Computed values

Hg2AgBS4 (I-4) was studied in DFT (PBEsol), where its VRH shear modulus G equals 22.38 GPa, its E_Hill equals 61.14 GPa, its elastic constant C11 equals 97.09 GPa, its elastic constant C12 equals 65.95 GPa and its elastic constant C13 equals 65.84 GPa. ordered Sn0.5Ge0.2Si0.3 (Imm2) was studied in PET-MAD-S 1.6 (machine-learned potential), where its VRH shear modulus G equals 28.13 GPa, its E_Hill equals 72.07 GPa, its isotropic Poisson ratio (VRH) equals 0.281, its empirical-model Hv equals 4.247 GPa, its polycrystalline longitudinal elastic wave velocity v_l equals 4.336 km/s and its transverse sound velocity v_t of the polycrystalline aggregate equals 2.393 km/s.